We ran r²SCAN on the 193Ir nuclear gamma resonance (NGR) spectrum of PtIrNb₁₄ (Cmmm) and found that its quadrupolar splitting for Ir is 4.26 mm/s, its Ir-site Vzz is 27.4 ×10²¹ V/m² and its ηQ(Ir) is 0.23.

When PtLaCa₂Ba (P4/mmm) is calculated with r²SCAN, the Pt-site Vzz is 39.9 ×10²¹ V/m² and the ηQ(Pt) is 0.00.

We ran r²SCAN on V₂OsRbO₈ (P-1) and found that its magnetic moment per atom is 0.00 μB/atom.

We ran r²SCAN on PtCaGe₂ (Immm) and found that its Pt-site Vzz is -16.3 ×10²¹ V/m² and its ηQ(Pt) is 0.59.

We ran r2SCAN+rVV10 with HSE06 band edges on Pnma SrSnO3(010) on Fm-3m PbS(100) (remark: this method missed its lab check) and found that its conduction-band edge of SrSnO₃ above that of PbS is 0.47 eV.

We ran r2SCAN+rVV10 on amorphous Sb32S68 and found that its average coordination number is 2.360 and its per-atom formation energy is -0.150 eV/atom.

We ran DD-RSH-CAM on antimony substituting for tellurium in monoclinic Bi₂Te₄O₁₁ (site 4e at 0.18 0.64 0.07) and found that its (+/-) defect level above the top of the valence band is 2.30 eV and its (+/-) defect level below the bottom of the conduction band is 2.53 eV.

When cubic HfW₂(111)/orthorhombic FeSe₂(010) is calculated with r2SCAN+rVV10 with HSE06 band edges (remark: this method failed a lab check: a barrier's change between two metals on one substrate), the electron barrier height is 0.88 eV and the hole barrier height is 0.68 eV.

We ran r²SCAN on Pt₃HfY₂Si₄ (P-4m2) and found that its Hf-site Vzz is 1.38 ×10²¹ V/m², its Hf quadrupolar coupling magnitude is 113 MHz and its highest Hf NQR frequency is 24.1 MHz.

We ran HSE on Cr on Cu's site in Cu3PSe3S (Cm) (site 4b at 0.02 0.26 0.53) and found that its (+/0) defect level above the top of the valence band is 0.52 eV and its (+/0) defect level below the bottom of the conduction band is 0.61 eV.

We ran r2SCAN+U on NaMoO2 (P2/c) and found that its magnetic moment per atom is 0.00 μB/atom.

We ran r²SCAN on AuAg₂Mg₈ (C2/m) and found that its modulus of elasticity in tension is 66.3 GPa, its ν is 0.29 and its universal anisotropy factor AU is 0.98.

When mobile holes (h⁺) in ThIn₂Br₆ (C2/c) is calculated with r2SCAN+SOC, the maximum power factor per unit relaxation time (PF/τ) at 600 K is 14 ×10¹⁰ W/(m K² s) and the maximum power factor per unit relaxation time (PF/τ) at 900 K is 16 ×10¹⁰ W/(m K² s).

We ran r2SCAN+rVV10 on Ba8AuN2 (C2/c) and found that its intraband plasma frequency is 0.70 eV, its RMS Fermi velocity is 1.51 ×10⁵ m/s, its ρλ is 163 ×10⁻¹⁶ Ω m², its lowest free-carrier plasma energy is 0.53 eV, its largest principal value of ωp is 0.90 eV and its figure of merit ρλ along the optimal transport axis is 107 ×10⁻¹⁶ Ω m².

We ran r2SCAN with HSE06 band edges on magnesium substituting for scandium in Al₄Sc₂Ba₆O₁₅ (P2/c) (in the growth that favours it most) (remark: further charges may be stable) and found that its ΔHf (EF = E_VBM + Eg/2) is -0.55 eV.

When Mg3ZrFe8 (R3m) is calculated with r2SCAN+SOC, the Zr orbital moment for magnetization along the c axis is -0.025 μ_B and the m_orb(Zr) for M ∥ a is -0.026 μ_B.